DFT results

* Sc2InAlGaN5 in Cm: GGA-PBE energy of formation -0.8 eV/atom
* LiCuIn$_2$F$_8$ in C2/m: GGA-PBEsol energy of formation -2.3 eV/atom
* AsPS3 in P21/c: r²SCAN+D4 (remark: doubtful: it includes the strain energy of another functional's geometry) energy of formation -0.2 eV/atom
* MgCo$_3$O$_4$ in C2/m: GGA-PBEsol (remark: not the ground state) energy of formation -1.1 eV/atom
* CdZn$_3$O$_4$ in Amm2: r²SCAN+D3(BJ) energy of formation -1.5 eV/atom
* Ta$_2$PdS$_6$ in C2/m: PBE+D3(BJ) energy of formation -1.0 eV/atom
* Al5P4As in I-4: revPBE (remark: doubtful: it includes the strain energy of another functional's geometry) energy of formation -0.6 eV/atom
* Zn$_2$PBr in R3m, isolated sheet, layer number N = 1: BLYP+D3 energy of formation -0.4 eV/atom
* PdPt3Ge4 in Pm: SevenNet-0 (machine-learned potential) energy of formation -0.5 eV/atom
* Cs4I3Br in Im-3m: GGA-PBE energy of formation -1.7 eV/atom
* Sr2ZrTiO6 in P4/mmm: optB88-vdW (remark: doubtful: it includes the strain energy of another functional's geometry) energy of formation -3.6 eV/atom
* Mn$_3$Ge in Pm-3m: PET-OMat-S (machine-learned potential) energy of formation -0.1 eV/atom
* InGa$_3$PBi$_3$ in R3m: GGA-PBE energy of formation 0.0 eV/atom
* Sc$_2$Pt$_3$Si$_2$ in Pbam: optB88-vdW (remark: doubtful: it includes the strain energy of another functional's geometry) energy of formation -1.1 eV/atom
* TiSi in Cmmm: GGA-PBEsol energy of formation -0.6 eV/atom; vs measured: TiSi (Pnma): formation enthalpy -39.2 kcal/mol (298 K)
* Cd$_3$Br$_2$Cl$_4$ in P-1: PET-MAD-S 1.6+D3(BJ) (machine-learned potential) energy of formation -1.4 eV/atom
* TiNb$_2$MoN$_4$ in P-6m2: PET-MAD-S 1.6 (machine-learned potential) energy of formation -1.1 eV/atom
* Bi$_5$SbTe$_9$, isolated sheet: PET-OMat-S (machine-learned potential) energy of formation -0.2 eV/atom
* HfZr5Si2O16 in I-4m2: r²SCAN energy of formation -3.6 eV/atom
* SnGeBi$_4$Te$_8$ in Cm, isolated sheet, layer number N = 1: PBE+D3(BJ) energy of formation -0.1 eV/atom
* MgZnSi2O6 in C2/c: MACE-MPA-0 (machine-learned potential) energy of formation -2.7 eV/atom
* HfPdBi in I4mm: PET-OMat-S (machine-learned potential) energy of formation -0.3 eV/atom
* PdAu$_7$ in Fm-3m: GGA-PBEsol energy of formation 0.0 eV/atom
* Au$_3$In$_3$Sb$_2$ in Pmm2: GGA-PBE energy of formation -0.1 eV/atom